* the transition state in the aqueous cleavage of the Zr-N bond of Zr(OH)3-NH2 (a cluster model of the oxidised surface of a nitride of Zr) by acid hydrolysis with H3O⁺, 3 further explicit waters, etchant at 1 mol/L, hydrolysis; at this point: Zr-N breaks and H transfer: B3LYP-D4/C-PCM Zr–N distance to the leaving group 2.982 angstrom, imaginary frequency magnitude 184 cm⁻¹